Simulation summary

## wurtzite BeO in P63mc, interstitial Pd
r2SCAN with HSE06 band edges results
remark: a lower state may be missing; such peaks were too low in GaN
peak photon energy emitted if electron capture by the +1 charge state is radiative: 4.09 eV